{"compound": "Ni4PtGe3", "space_group": "Pm", "method": "LDA", "formation energy [eV per atom]": -0.3}
{"compound": "YGaInN3", "space_group": "Cm", "method": "AM05", "remark": "doubtful: it includes the strain energy of another functional's geometry", "formation energy [eV per atom]": -0.6}
{"compound": "WMo", "space_group": "Cmmm", "method": "SCAN", "formation energy [eV per atom]": 0.0}
{"compound": "SnSi4Ge5", "space_group": "Imm2", "method": "GGA-PBEsol", "formation energy [eV per atom]": 0.0}
{"compound": "SnSi5C6", "space_group": "P3m1", "method": "r²SCAN", "formation energy [eV per atom]": -0.1}
{"compound": "TiPtSi2", "space_group": "Pm", "method": "GGA-PBEsol", "formation energy [eV per atom]": -0.6}
{"compound": "Ga2AlSbAs2", "space_group": "I-4m2", "method": "PET-OMAD-S (machine-learned potential)", "formation energy [eV per atom]": -0.3}
{"compound": "AgCuH2O2", "space_group": "P-4m2", "method": "MACE-MPA-0 (machine-learned potential)", "formation energy [eV per atom]": -0.5}